formula; symmetry; functional; remark; top optical phonon [cm⁻¹]
IrRhPd; P-3m1; PET-OMat-S (machine-learned potential); without LO-TO splitting; 222
YCo2Ge2; P4/nmm; PBEsol; without LO-TO splitting; 295
TiNb2Ga2; P4/mbm; PBEsol; without LO-TO splitting; 316
BaLa2SnO6; P21/c; PBEsol; without LO-TO splitting; 592
Pb3S2I2; C2/m; PBEsol; without LO-TO splitting; 227
Zr3O2; R-3c; PBEsol; without LO-TO splitting; 478
Au3SbBi2; Cmcm; PBEsol; without LO-TO splitting; 165
ZrPt2Se5Te; Cm; rVV10; without LO-TO splitting; 248